Calculated properties

Within r2SCAN, tetragonal Zr2FeGe2 (P4/mbm) is found to have an interband contribution to ε_2 at 3 eV of 13 and an interband contribution to ε_2 at 5 eV of 12. Within r2SCAN, tetragonal Ni3GaAl2 (P4/mmm) is found to have an interband contribution to ε_2 at 3 eV of 11 and an interband contribution to ε_2 at 5 eV of 7.9. La2CuPN (P21/m) was studied in r2SCAN, where its interband contribution to ε_2 at 0.5 eV equals 19, its interband contribution to ε_2 at 0.75 eV equals 15, its interband contribution to ε_2 at 1 eV equals 16, its interband contribution to ε_2 at 1.25 eV equals 11, its interband contribution to ε_2 at 1.5 eV equals 6.7 and its interband contribution to ε_2 at 2 eV equals 7.2. Within r2SCAN, Ca2PdCu3P4 (P-4m2) is found to have an interband contribution to ε_2 at 0.5 eV of 54, an interband contribution to ε_2 at 0.75 eV of 43, an interband contribution to ε_2 at 1 eV of 30, an interband contribution to ε_2 at 1.25 eV of 18, an interband contribution to ε_2 at 1.5 eV of 8.2 and an interband contribution to ε_2 at 2 eV of 5.7. tetragonal SrZn2InAl (I4mm) was studied in r2SCAN, where its interband contribution to ε_2 at 3 eV equals 17 and its interband contribution to ε_2 at 5 eV equals 3.7. monoclinic Pd3Cu7 (C2/m) was studied in r2SCAN, where its interband contribution to ε_2 at 3 eV equals 9.8 and its interband contribution to ε_2 at 5 eV equals 5.4. orthorhombic Pd2SnGe (Pmc21) was studied in r2SCAN, where its interband contribution to ε_2 at 0.5 eV equals 61, its interband contribution to ε_2 at 0.75 eV equals 39, its interband contribution to ε_2 at 1 eV equals 34, its interband contribution to ε_2 at 1.25 eV equals 27, its interband contribution to ε_2 at 1.5 eV equals 24 and its interband contribution to ε_2 at 2 eV equals 25. Within r2SCAN, Ti2FeIrSb2 (R3m) is found to have an interband contribution to ε_2 at 0.5 eV of 10, an interband contribution to ε_2 at 0.75 eV of 6.0, an interband contribution to ε_2 at 1 eV of 4.7, an interband contribution to ε_2 at 1.25 eV of 7.9, an interband contribution to ε_2 at 1.5 eV of 11 and an interband contribution to ε_2 at 2 eV of 13. Within r2SCAN, hexagonal ZrNiAuAl (P63mc) is found to have an interband contribution to ε_2 at 3 eV of 17 and an interband contribution to ε_2 at 5 eV of 10. Within r2SCAN, rhombohedral W3Mo (R-3m) is found to have an interband contribution to ε_2 at 3 eV of 22 and an interband contribution to ε_2 at 5 eV of 24. HfZn (Cmcm) was studied in r2SCAN, where its interband contribution to ε_2 at 3 eV equals 8.1 and its interband contribution to ε_2 at 5 eV equals 9.8. Within r2SCAN, Ca2Zn2Sn (Immm) is found to have an interband contribution to ε_2 at 3 eV of 9.3 and an interband contribution to ε_2 at 5 eV of 5.4. Within r2SCAN, cubic AgIn7 (Fm-3m) is found to have an interband contribution to ε_2 at 0.5 eV of 152, an interband contribution to ε_2 at 0.75 eV of 79, an interband contribution to ε_2 at 1 eV of 57, an interband contribution to ε_2 at 1.25 eV of 55, an interband contribution to ε_2 at 1.5 eV of 34 and an interband contribution to ε_2 at 2 eV of 13. Within r2SCAN, ScMg15 (P-6m2) is found to have an interband contribution to ε_2 at 3 eV of 4.6 and an interband contribution to ε_2 at 5 eV of 0.88. monoclinic Rh3Te4 (C2/m) was studied in r2SCAN, where its interband contribution to ε_2 at 3 eV equals 12 and its interband contribution to ε_2 at 5 eV equals 7.2. tetragonal SrPt4In6 (I-42m) was studied in r2SCAN, where its interband contribution to ε_2 at 3 eV equals 19 and its interband contribution to ε_2 at 5 eV equals 6.2. Within r2SCAN, cubic YMg2 (Fd-3m) is found to have an interband contribution to ε_2 at 0.5 eV of 121, an interband contribution to ε_2 at 0.75 eV of 47, an interband contribution to ε_2 at 1 eV of 34, an interband contribution to ε_2 at 1.25 eV of 17, an interband contribution to ε_2 at 1.5 eV of 9.9 and an interband contribution to ε_2 at 2 eV of 8.9. Within r2SCAN, Zr4ZnC2 (Cmcm) is found to have an interband contribution to ε_2 at 3 eV of 12 and an interband contribution to ε_2 at 5 eV of 9.1. Within r2SCAN, cubic Sr2Ca6Pt (Fm-3m) is found to have an interband contribution to ε_2 at 3 eV of 2.4 and an interband contribution to ε_2 at 5 eV of 2.3. orthorhombic Pt2PdSi (Cmcm) was studied in r2SCAN, where its interband contribution to ε_2 at 3 eV equals 11 and its interband contribution to ε_2 at 5 eV equals 7.4. Within r2SCAN, tetragonal NbRh5Ga4 (P4/mmm) is found to have an interband contribution to ε_2 at 3 eV of 17 and an interband contribution to ε_2 at 5 eV of 7.5. Within r2SCAN, tetragonal Y2MgAu3Al4 (P-4m2) is found to have an interband contribution to ε_2 at 0.5 eV of 60, an interband contribution to ε_2 at 0.75 eV of 39, an interband contribution to ε_2 at 1 eV of 22, an interband contribution to ε_2 at 1.25 eV of 14, an interband contribution to ε_2 at 1.5 eV of 11 and an interband contribution to ε_2 at 2 eV of 12. Within r2SCAN, tetragonal La2MgSn9 (P4/mmm) is found to have an interband contribution to ε_2 at 3 eV of 12 and an interband contribution to ε_2 at 5 eV of 4.7. orthorhombic Ca6Zn5Si (Cmmm) was studied in r2SCAN, where its interband contribution to ε_2 at 0.5 eV equals 83, its interband contribution to ε_2 at 0.75 eV equals 33, its interband contribution to ε_2 at 1 eV equals 23, its interband contribution to ε_2 at 1.25 eV equals 16, its interband contribution to ε_2 at 1.5 eV equals 11 and its interband contribution to ε_2 at 2 eV equals 9.6. trigonal Zr10GeSb6 (P-31m) was studied in r2SCAN, where its interband contribution to ε_2 at 0.5 eV equals 69, its interband contribution to ε_2 at 0.75 eV equals 42, its interband contribution to ε_2 at 1 eV equals 37, its interband contribution to ε_2 at 1.25 eV equals 33, its interband contribution to ε_2 at 1.5 eV equals 26 and its interband contribution to ε_2 at 2 eV equals 18. Within r2SCAN, MgZr4Cu (P4/mmm) is found to have an interband contribution to ε_2 at 0.5 eV of 63, an interband contribution to ε_2 at 0.75 eV of 56, an interband contribution to ε_2 at 1 eV of 44, an interband contribution to ε_2 at 1.25 eV of 43, an interband contribution to ε_2 at 1.5 eV of 31 and an interband contribution to ε_2 at 2 eV of 22. Within r2SCAN, tetragonal SrFeSn3 (I4mm) is found to have an interband contribution to ε_2 at 3 eV of 14 and an interband contribution to ε_2 at 5 eV of 7.0. orthorhombic Y3Pd5Al (Imma) was studied in r2SCAN, where its interband contribution to ε_2 at 3 eV equals 10 and its interband contribution to ε_2 at 5 eV equals 6.3. Within r2SCAN, orthorhombic Pt2GaSi (Pmmn) is found to have an interband contribution to ε_2 at 0.5 eV of 38, an interband contribution to ε_2 at 0.75 eV of 16, an interband contribution to ε_2 at 1 eV of 8.2, an interband contribution to ε_2 at 1.25 eV of 8.9, an interband contribution to ε_2 at 1.5 eV of 12 and an interband contribution to ε_2 at 2 eV of 15. Within r2SCAN, orthorhombic Pd2SnSb (Pbcm) is found to have an interband contribution to ε_2 at 3 eV of 8.6 and an interband contribution to ε_2 at 5 eV of 6.5. Within r2SCAN, tetragonal Nb4GaSb2 (I4/mcm) is found to have an interband contribution to ε_2 at 3 eV of 16 and an interband contribution to ε_2 at 5 eV of 12. orthorhombic Ru2PtGa3 (Cmmm) was studied in r2SCAN, where its interband contribution to ε_2 at 3 eV equals 13 and its interband contribution to ε_2 at 5 eV equals 7.5.